First-principles data

zirconium sesquioxide (space group P-4m2) | DFT (PBEsol) | density 6.92 g/cm³ | energy above competing phases -3 meV/atom | states at Fermi level 0.16 per eV per atom
cobalt monogermanide (space group P6/mmm) | r2SCAN meta-GGA | formation energy -0.06 eV per atom
N4Si2W (space group R3m) | r²SCAN+rVV10 | density 6.82 g/cm³ | energy above competing phases -74 meV/atom | cohesive energy 6.48 eV/atom
sodium zirconate (space group C2/m) | r2SCAN meta-GGA | bulk modulus 92 GPa
As3GaSnZn (space group Imm2), (011) slab | r²SCAN+rVV10 (remark: may be polar) | surface energy 0.87 J/m²
Rb2GeTe3O12 (space group R-3m), no spin | r²SCAN+U | volume 13.9 Å³ per atom
O6TaTiV (space group P42nm) | r²SCAN+U | largest atomic moment 1.52 μB | magnetisation 0.00 T | lead of parallel spins over the best other order -2 meV per magnetic atom
V5B6 (space group Pmma), (113) surface | r2SCAN meta-GGA | work function 4.65 eV
gallium arsenate (space group P21/c), neutral O vacancy defect, oxygen chemical potential at its upper limit | r2SCAN meta-GGA | formation energy 2.56 eV
AlPt2Y (space group P63/mmc), (10-16) slab | r2SCAN meta-GGA | surface energy 1.51 J/m²
CsGa5Th2 (space group R-3m) | r²SCAN+rVV10 | density 7.18 g/cm³ | energy above competing phases 34 meV/atom | cohesive energy 4.16 eV/atom | states at Fermi level 0.28 per eV per atom
AlNSc2 (space group P63/mmc) | r2SCAN meta-GGA | net magnetic moment 0.17 μB per atom